Simulation summary

We ran r²SCAN+rVV10 on NH2/NH-terminated a-Si3N4 after NH2 → F exchange at 3.4 sites/nm² (rearranged structure) (surface area of 1.16 nm² per cell) (remark: a rebuilt layer, which a real surface needn't reach; one patch of a glass that a learned potential made; the starting surface has a lower form) and found that its CBM of the slab's upper half vs. vacuum is -1.69 eV.